{"formula": "orthorhombic B3AlNP3", "sg": "Amm2, #38", "xc": "DFT (PBEsol)", "bulk modulus B_0 [GPa]": 163}